Computed values

compound & space group & system & theory & remark & result \\
\hline
orthorhombic SrLuCo$_4$Ge$_4$ & Cmmm & - & PET-OMat-S (machine-learned potential) & - & G$_H$ 60.58 GPa; aggregate Young's modulus Y (VRH) 152.5 GPa; maximum phonon frequency at Γ (simulation cell) 289.6 cm^-1; energy relative to the composition-weighted average of LuCo$_2$Ge$_2$ and SrCo$_2$Ge$_2$ in their I4/mmm forms 26.72 meV atom⁻¹; isotropic Poisson ratio (VRH) 0.259; longitudinal wave velocity of the polycrystalline aggregate 4.828 km/s \\
rhombohedral NaCa$_2$AgBr$_6$ & R3 & - & PBEsol & - & elastic constant C$_{44}$ 10.02 GPa; isotropic Poisson ratio (VRH) 0.368; longitudinal wave velocity of the polycrystalline aggregate 3.160 km/s; isotropic aggregate V$_S$ 1.445 km/s; Debye temperature from elastic constants 157.1 K \\
orthorhombic InAl$_3$Sb$_4$ & Pmm2 & -1.6% uniaxial strain along [100] & PBEsol & - & frequency of the lowest Γ-point optical mode (negative values denote imaginary frequencies) 42.05 cm^-1 \\
tetragonal Ti$_3$AlN & P4/mbm & - & PBEsol & - & heat of formation -1.05 eV/atom \\
hexagonal KInO$_2$ & P6$_3$/mmc & +2% biaxial strain in the (11-20) plane, other dimensions held & HSE06 & without LO-TO splitting & highest Γ-point phonon frequency 505 cm^-1 \\
tetragonal La$_2$Ag & I4/mmm & - & HSE06 & - & computed E$_g$ 0.00 eV \\
Na2SnZrSeS3 & Pm & - & SevenNet-l3i5 (machine-learned potential) & - & volume 23.8 Å³/atom \\
monoclinic Pd$_2$Pt$_2$Al & C2/m & - & HSE06 & - & DOS within ~0.2 eV of E$_F$ 0.510 states/eV per atom; G$_H$ 39.81 GPa; aggregate Young's modulus Y (VRH) 112.3 GPa; isotropic Poisson ratio (VRH) 0.411; longitudinal wave velocity of the polycrystalline aggregate 4.304 km/s; isotropic aggregate V$_S$ 1.673 km/s \\
tetragonal HfTiNbIn & P4mm & - & MACE-MPA-0 (machine-learned potential) & - & bulk modulus B$_0$ 109 GPa \\
monoclinic SnPb$_2$S$_2$I$_2$ & C2/m & - & r2SCAN & - & heat of formation -0.69 eV/atom \\
tetragonal NbRhIr$_2$ & P4/mmm & - & HSE06 & - & volume 14.5 Å³/atom \\
tetragonal AgCuCdGeS$_4$ & I$\bar{4}$ & - & LDA & - & volume 20.1 Å³/atom \\